First-principles data

[HSE06 with spin–orbit coupling] BaSrCr₂O₈ (R-3, rhombohedral), p-type transport: Seebeck coefficient α for a doping density of 1e+18/cm³ at 900 K = 885 uV/K, Seebeck coefficient α for a doping density of 1e+19/cm³ at 900 K = 686 uV/K, Seebeck coefficient α for a doping density of 1e+20/cm³ at 900 K = 488 uV/K, Seebeck coefficient α for a doping density of 1e+21/cm³ at 900 K = 290 uV/K